First-principles data

## trigonal CuCdInO3 (space group P3m1, no. 156), at 20 GPa
GGA-PBEsol results
calculated bandgap: 0.00 eV

## trigonal Ta2Mo2SeTe7 (space group P3m1, no. 156)
rev-vdW-DF2 results
calculated bandgap: 0.00 eV

## wurtzite AlSb (space group P63mc)
HSE06@PBE results
calculated bandgap: 1.58 eV
measured: AlSb (zincblende, F-43m): band gap 1.58 eV (300 K)

## zinc-blende CdS (space group F-43m)
GW (G0W0@PBE) results
calculated bandgap: 1.79 eV
measured: band gap 2.42 eV (sphalerite, 298 K)

## orthorhombic SnSiO4 (space group Cmmm, no. 65)
HSE06 hybrid DFT results
calculated bandgap: 4.00 eV

## monoclinic HfTiVN3 (space group C2/m, no. 12)
LAK results
calculated bandgap: 0.00 eV

## Rb3Na2Br5 (space group I4/mmm)
PBE0 results
calculated bandgap: 5.67 eV

## monoclinic SrHfRu4Si4 (space group C2/m, no. 12), -0.8% isotropic strain within the (010) plane
r2SCAN meta-GGA results
calculated bandgap: 0.00 eV